Calculated properties

We ran r2SCAN+rVV10 on Ni(111) on TaN(10−10) (tungsten carbide structure) and found that its ideal work of separation (W$_{sep}$) is 2.95 J m-2, its adhesion energy W$_{ad}$ (capped at twice the metal's surface energy) is 2.95 J m-2, its Young–Dupré contact angle is 78.9 ° and its vertical distance across the interface is 1.83 Å. We ran r2SCAN+rVV10 on Rh (111)/K-terminated cubic perovskite-type KMgF$_{3}$ (001) (remark: this method failed a lab check: a work of adhesion's change between two substrates) and found that its ideal work of separation (W$_{sep}$) is 0.390 J m-2, its adhesion energy W$_{ad}$ (capped at twice the metal's surface energy) is 0.389 J m-2 and its Young–Dupré contact angle is 149 °. We ran r2SCAN+rVV10 on a film of monoclinic TiS$_{3}$ (001) on orthorhombic CdP$_{2}$ (010), coincidence cell 2 and found that its separation work is 0.326 J m-2, its smallest cross-interface atomic separation is 2.72 Å and its interface dipole potential step ΔV is 0.721 eV. We ran r2SCAN+rVV10 on a film of hexagonal YSi$_{2}$ (10$\bar{1}$0) on monoclinic La$_{2}$SiO$_{5}$ (10$\bar{1}$) (remark: this method failed a lab check: work of separation) and found that its separation work is 0.808 J m-2. When a film of hexagonal Ta$_{2}$AlC (0001) on rhombohedral CaCN$_{2}$ (01$\bar{1}$2), coincidence cell 2 is calculated with r2SCAN+rVV10 (remark: this method failed a lab check: work of separation), the separation work is 1.35 J m-2. When a film of monoclinic Ni$_{3}$Sn$_{4}$ (001) on cubic CoSi (100) is calculated with r2SCAN+rVV10, the separation work is 2.47 J m-2, the smallest cross-interface atomic separation is 2.21 Å and the Φ(film) − Φ(substrate) is -0.179 eV. We ran r2SCAN+rVV10 on a film of α-SrTa$_{2}$O$_{6}$ (001) on NaCl-type NaI (110) and found that its separation work is 0.618 J m-2, its smallest cross-interface atomic separation is 2.26 Å and its interface dipole potential step ΔV is -0.489 eV. We ran r2SCAN+rVV10 on a film of rhombohedral Ge$_{4}$As$_{2}$Te$_{7}$ (0001) on cubic Rb$_{2}$O (111) and found that its separation work is 0.341 J m-2, its smallest cross-interface atomic separation is 3.64 Å and its interface dipole potential step ΔV is 2.37 eV.